r2SCAN, without spin-orbit coupling, averaged at 300 K, over all directions predicts that Cs5Te3 (I4/m, No. 87) has a direction-averaged hole mass of 6.478 m_0.

r2SCAN, averaged at 300 K, over all directions gives InAlO3 (P63/mmc, No. 194) a direction-averaged hole mass of 2.01 m_0.

a calculation of effective masses (r2SCAN on HSE06's structure, without spin-orbit coupling) predicts that anti-Ruddlesden–Popper Ca4Bi2O has a direction-averaged hole mass of 0.37 m_0, an effective hole mass mh* along the direction of smallest mass of 0.30 m_0, a hole effective mass in the heaviest direction of 0.66 m_0, a hole DOS mass of 0.69 m_0, an energy separation between the highest and second-highest valence bands at the VBM k-point of 0.00 eV and a smallest separation ΔE_min to the next band for near-edge hole states of 0.00 eV.

r2SCAN, averaged at 300 K, over all directions gives orthorhombic strontium metaplumbate a direction-averaged hole mass of 1.25 m_0.

r2SCAN, averaged at 300 K, over all directions gives ilmenite cadmium metastannate a direction-averaged hole mass of 3.81 m_0.

r2SCAN, averaged at 300 K, over all directions gives SrSi2O5 (C2/c, No. 15) a direction-averaged hole mass of 4.82 m_0.

r2SCAN, averaged at 300 K, over all directions gives lutetium scandium oxide (P63cm, No. 185) a direction-averaged hole mass of 3.86 m_0.

r2SCAN+rVV10, averaged at 300 K gives CaAl2Se2S2 (R-3m, No. 166) a direction-averaged hole mass of 1.68 m_0.

r2SCAN, averaged at 300 K, over all directions predicts that phoenicochroite (dilead chromate oxide) has a direction-averaged hole mass of 2.00 m_0.

r2SCAN, without spin-orbit coupling, averaged at 300 K, over all directions predicts that In2SnTe (I-42d, No. 122) has a direction-averaged hole mass of 0.46 m_0.